Simulation summary

TaS₂ (#166) was studied in optB88-vdW, where its density of electronic states g(E) within roughly 0.4 eV on either side of the Fermi level equals 0.481 states/eV per atom. The (110) face of AlRuNbMg (#216) (film 8.8 angstroms in thickness) was studied in hybrid DFT (HSE06), where its calculated E_gap equals 0.00 eV. Within DFT (r2SCAN), CaFeB (P4/nmm) is found to have an a-axis length of 3.628 angstrom and a c-axis length of 8.137 angstrom. Within DFT (LDA), a neutral Mg-on-Au antisite defect (Mg_{Au}) in Au₂ScMg (#225) (64-atom cell, μ_i = μ_i(pure element)) (remark: doubtful: it includes the strain energy of another functional's geometry) is found to have a formation enthalpy of 1.02 eV. Within MS0, a sheet of Re2SSe3 (P-1) (3 layers) is found to have an E_vac − E_CBM of 4.01 eV. VHf₂S₄Te₂ (#12) was studied in rev-vdW-DF2, where its net spin moment equals 0.17 μ_B/atom. BaCuMnSe3 (Cmcm) was studied in hybrid DFT (HSE06), where its calculated E_gap equals 0.00 eV. The (11-20) surface of InAlTe2 (R3m) (10.1 Å film) was studied in hybrid DFT (HSE06), where its calculated lowest direct bandgap equals 0.758 eV.